| formula | symmetry | theory | result |
|---|---|---|---|
| LaYTe3 | Cmcm, no. 63 | r²SCAN+rVV10 | shear modulus 22 GPa; Young's modulus E 58 GPa |
| Tl2SnTe3 (010) | Pnma, no. 62 | r²SCAN | E_vac − E_VBM 4.3 eV |